When antifluorite K2PtCl6 (Fm-3m) is calculated with r²SCAN+rVV10, the Vzz(K) is 0.00 ×10²¹ V/m², the Vzz(Pt) is 0.00 ×10²¹ V/m², the Vzz(Cl) is 26.5 ×10²¹ V/m², the chlorine electric field gradient (EFG) asymmetry parameter is 0.00, the absolute value of eQV_zz/h at the chlorine nucleus is 52.3 MHz and the highest nuclear quadrupole resonance frequency of chlorine is 26.1 MHz.

When KGeF3 (P2_1/m) is calculated with r²SCAN+rVV10, the Vzz(K) is 1.43 ×10²¹ V/m², the potassium electric field gradient (EFG) asymmetry parameter is 0.59, the absolute value of eQV_zz/h at the potassium nucleus is 2.08 MHz, the highest nuclear quadrupole resonance frequency of potassium is 1.10 MHz, the Vzz(Ge) is -19.7 ×10²¹ V/m² and the germanium electric field gradient (EFG) asymmetry parameter is 0.03.

We ran r2SCAN on Sc3Pd2Ga3 (P-62m) and found that its Vzz(Sc) is 2.52 ×10²¹ V/m², its scandium electric field gradient (EFG) asymmetry parameter is 0.47, its absolute value of eQV_zz/h at the scandium nucleus is 13.4 MHz, its highest nuclear quadrupole resonance frequency of scandium is 2.81 MHz, its Vzz(Pd) is 10.3 ×10²¹ V/m² and its palladium electric field gradient (EFG) asymmetry parameter is 0.00.

We ran r2SCAN on LaRuIrB2 (I-4m2) and found that its Vzz(La) is -22.3 ×10²¹ V/m², its lanthanum electric field gradient (EFG) asymmetry parameter is 0.00, its absolute value of eQV_zz/h at the lanthanum nucleus is 111 MHz, its highest nuclear quadrupole resonance frequency of lanthanum is 23.8 MHz, its Vzz(Ru) is 14.8 ×10²¹ V/m² and its ruthenium electric field gradient (EFG) asymmetry parameter is 0.00.

We ran r²SCAN+rVV10 on LiBr3 (R-3m) and found that its Vzz(Li) is -0.013 ×10²¹ V/m², its lithium electric field gradient (EFG) asymmetry parameter is 0.00, its absolute value of eQV_zz/h at the lithium nucleus is 0.012 MHz and its highest nuclear quadrupole resonance frequency of lithium is 0.006 MHz.

When AsF3 (Pna21) is calculated with r²SCAN+rVV10, the Vzz(As) is -27.5 ×10²¹ V/m², the arsenic electric field gradient (EFG) asymmetry parameter is 0.05, the absolute value of eQV_zz/h at the arsenic nucleus is 206 MHz and the highest nuclear quadrupole resonance frequency of arsenic is 103 MHz.

We ran r²SCAN+rVV10 on Eu2AtBr3 (P6_3mc) and found that its Vzz(At) is 9.29 ×10²¹ V/m² and its astatine electric field gradient (EFG) asymmetry parameter is 0.00.

We ran r2SCAN on KLiBaH4 (Cmcm) and found that its Vzz(K) is 0.26 ×10²¹ V/m², its potassium electric field gradient (EFG) asymmetry parameter is 0.74, its absolute value of eQV_zz/h at the potassium nucleus is 0.372 MHz, its highest nuclear quadrupole resonance frequency of potassium is 0.202 MHz, its Vzz(Li) is 0.118 ×10²¹ V/m² and its lithium electric field gradient (EFG) asymmetry parameter is 0.18.

When YTa2CrC4 (Cmcm) is calculated with r2SCAN, the Vzz(Y) is 8.34 ×10²¹ V/m², the yttrium electric field gradient (EFG) asymmetry parameter is 0.45, the Vzz(Ta) is 2.85 ×10²¹ V/m², the tantalum electric field gradient (EFG) asymmetry parameter is 0.36, the absolute value of eQV_zz/h at the tantalum nucleus is 219 MHz and the highest nuclear quadrupole resonance frequency of tantalum is 46.2 MHz.

We ran r2SCAN on Fe2Rh (P4/mmm) and found that its Vzz(Rh) is 0.47 ×10²¹ V/m² and its rhodium electric field gradient (EFG) asymmetry parameter is 0.00.

We ran r2SCAN on BaRh2 (Fd-3m) and found that its Vzz(Ba) is 0.00 ×10²¹ V/m², its Vzz(Rh) is -4.50 ×10²¹ V/m² and its rhodium electric field gradient (EFG) asymmetry parameter is 0.00.

We ran r²SCAN+rVV10 on C5H5Br2N3 (Pbcn) and found that its Vzz(Br) is 74.6 ×10²¹ V/m², its bromine electric field gradient (EFG) asymmetry parameter is 0.06, its absolute value of eQV_zz/h at the bromine nucleus is 557 MHz and its highest nuclear quadrupole resonance frequency of bromine is 279 MHz.

When Rb2Pr2USe6 (C2/m) is calculated with r²SCAN+rVV10, the Vzz(Rb) is -3.72 ×10²¹ V/m², the rubidium electric field gradient (EFG) asymmetry parameter is 0.15, the absolute value of eQV_zz/h at the rubidium nucleus is 12.0 MHz and the highest nuclear quadrupole resonance frequency of rubidium is 6.02 MHz.

When PdSnP (P2_1/c) is calculated with r2SCAN, the Vzz(Sn) is 9.79 ×10²¹ V/m², the tin electric field gradient (EFG) asymmetry parameter is 0.50, the Vzz(P) is 5.87 ×10²¹ V/m² and the phosphorus electric field gradient (EFG) asymmetry parameter is 0.26.

We ran r2SCAN on InGaO2 (R-3m) and found that its Vzz(In) is 7.62 ×10²¹ V/m², its indium electric field gradient (EFG) asymmetry parameter is 0.00, its absolute value of eQV_zz/h at the indium nucleus is 142 MHz, its highest nuclear quadrupole resonance frequency of indium is 23.7 MHz, its Vzz(Ga) is 3.08 ×10²¹ V/m² and its gallium electric field gradient (EFG) asymmetry parameter is 0.00.

When Li2EuSiSe4 (I-42m) is calculated with r2SCAN, the Vzz(Li) is 0.171 ×10²¹ V/m², the lithium electric field gradient (EFG) asymmetry parameter is 0.00, the absolute value of eQV_zz/h at the lithium nucleus is 0.165 MHz, the highest nuclear quadrupole resonance frequency of lithium is 0.083 MHz, the Vzz(Eu) is -2.89 ×10²¹ V/m² and the europium electric field gradient (EFG) asymmetry parameter is 0.00.

We ran r²SCAN+rVV10 on SrCaN (C2/m) and found that its Vzz(Sr) is 2.36 ×10²¹ V/m², its strontium electric field gradient (EFG) asymmetry parameter is 0.65, its absolute value of eQV_zz/h at the strontium nucleus is 17.4 MHz, its highest nuclear quadrupole resonance frequency of strontium is 2.79 MHz, its Vzz(Ca) is 1.58 ×10²¹ V/m² and its calcium electric field gradient (EFG) asymmetry parameter is 0.64.

We ran r²SCAN+rVV10 on RbNaZnBr4 (P2_1/m) and found that its Vzz(Rb) is -2.35 ×10²¹ V/m², its rubidium electric field gradient (EFG) asymmetry parameter is 0.33, its absolute value of eQV_zz/h at the rubidium nucleus is 7.57 MHz, its highest nuclear quadrupole resonance frequency of rubidium is 3.85 MHz, its Vzz(Na) is -0.53 ×10²¹ V/m² and its sodium electric field gradient (EFG) asymmetry parameter is 0.26.

When Cs4PbGe3Br12 (Im-3m) is calculated with r²SCAN+rVV10, the Vzz(Cs) is 1.19 ×10²¹ V/m², the cesium electric field gradient (EFG) asymmetry parameter is 0.00, the absolute value of eQV_zz/h at the cesium nucleus is 0.099 MHz, the highest nuclear quadrupole resonance frequency of cesium is 0.021 MHz, the Vzz(Pb) is 0.00 ×10²¹ V/m² and the Vzz(Ge) is -1.95 ×10²¹ V/m².

When Mg2Ag5Ga (Pbam) is calculated with r2SCAN, the Vzz(Mg) is -0.29 ×10²¹ V/m², the magnesium electric field gradient (EFG) asymmetry parameter is 0.32, the absolute value of eQV_zz/h at the magnesium nucleus is 1.40 MHz, the highest nuclear quadrupole resonance frequency of magnesium is 0.412 MHz, the Vzz(Ga) is 2.02 ×10²¹ V/m² and the gallium electric field gradient (EFG) asymmetry parameter is 0.41.

When CaPtGe (Pnma) is calculated with r2SCAN, the Vzz(Ca) is 0.82 ×10²¹ V/m², the calcium electric field gradient (EFG) asymmetry parameter is 0.37, the absolute value of eQV_zz/h at the calcium nucleus is 0.809 MHz, the highest nuclear quadrupole resonance frequency of calcium is 0.171 MHz, the Vzz(Ge) is 8.61 ×10²¹ V/m² and the germanium electric field gradient (EFG) asymmetry parameter is 0.02.

When Sr3Ag2I8 (C2/m) is calculated with r²SCAN+rVV10, the Vzz(Ag) is 12.4 ×10²¹ V/m² and the silver electric field gradient (EFG) asymmetry parameter is 0.03.

We ran r²SCAN+rVV10 on Ca3CeTh2As6 (C2/m) and found that its Vzz(Th) is 7.43 ×10²¹ V/m², its thorium electric field gradient (EFG) asymmetry parameter is 0.02, its absolute value of eQV_zz/h at the thorium nucleus is 559 MHz and its highest nuclear quadrupole resonance frequency of thorium is 168 MHz.

When Na4BaPd3F12 (Im-3) is calculated with r2SCAN, the Vzz(Na) is 0.37 ×10²¹ V/m², the sodium electric field gradient (EFG) asymmetry parameter is 0.00, the absolute value of eQV_zz/h at the sodium nucleus is 0.921 MHz, the highest nuclear quadrupole resonance frequency of sodium is 0.460 MHz, the Vzz(Ba) is 0.00 ×10²¹ V/m² and the Vzz(F) is 13.3 ×10²¹ V/m².

We ran r2SCAN on YPt2In7 (I4/mmm) and found that its Vzz(Y) is 0.16 ×10²¹ V/m² and its yttrium electric field gradient (EFG) asymmetry parameter is 0.00.

We ran r2SCAN on Zr3C2As (P63/mmc) and found that its Vzz(C) is 0.30 ×10²¹ V/m², its carbon electric field gradient (EFG) asymmetry parameter is 0.00, its Vzz(As) is -4.63 ×10²¹ V/m², its arsenic electric field gradient (EFG) asymmetry parameter is 0.00, its absolute value of eQV_zz/h at the arsenic nucleus is 34.8 MHz and its highest nuclear quadrupole resonance frequency of arsenic is 17.4 MHz.

We ran r2SCAN on Zr4Fe (I4/m) and found that its Vzz(Zr) is 3.02 ×10²¹ V/m², its zirconium electric field gradient (EFG) asymmetry parameter is 0.53, its absolute value of eQV_zz/h at the zirconium nucleus is 12.9 MHz, its highest nuclear quadrupole resonance frequency of zirconium is 3.68 MHz, its Vzz(Fe) is 0.39 ×10²¹ V/m² and its iron electric field gradient (EFG) asymmetry parameter is 0.00.

When ordered Ba0.25Sr0.75O (Pm-3m) is calculated with r2SCAN, the Vzz(Ba) is 0.00 ×10²¹ V/m², the Vzz(Sr) is 0.077 ×10²¹ V/m², the strontium electric field gradient (EFG) asymmetry parameter is 0.00, the absolute value of eQV_zz/h at the strontium nucleus is 0.571 MHz and the highest nuclear quadrupole resonance frequency of strontium is 0.095 MHz.

When InNpCl5 (C2/c) is calculated with r²SCAN+U, the Vzz(In) is -1.83 ×10²¹ V/m², the indium electric field gradient (EFG) asymmetry parameter is 0.43, the absolute value of eQV_zz/h at the indium nucleus is 34.1 MHz and the highest nuclear quadrupole resonance frequency of indium is 5.59 MHz.

When Ba2Ni2Zn (R-3m) is calculated with r²SCAN+rVV10, the Vzz(Ba) is -3.58 ×10²¹ V/m², the barium electric field gradient (EFG) asymmetry parameter is 0.00, the absolute value of eQV_zz/h at the barium nucleus is 20.4 MHz, the highest nuclear quadrupole resonance frequency of barium is 10.2 MHz, the Vzz(Ni) is 5.08 ×10²¹ V/m² and the nickel electric field gradient (EFG) asymmetry parameter is 0.00.

We ran r2SCAN on La3Ga2Al9 (Immm) and found that its Vzz(Ga) is 4.03 ×10²¹ V/m², its gallium electric field gradient (EFG) asymmetry parameter is 0.59, its absolute value of eQV_zz/h at the gallium nucleus is 16.7 MHz and its highest nuclear quadrupole resonance frequency of gallium is 8.82 MHz.

When Ca2ZnSn2 (C2/m) is calculated with r2SCAN, the Vzz(Zn) is -2.06 ×10²¹ V/m², the zinc electric field gradient (EFG) asymmetry parameter is 0.19, the absolute value of eQV_zz/h at the zinc nucleus is 6.06 MHz and the highest nuclear quadrupole resonance frequency of zinc is 1.81 MHz.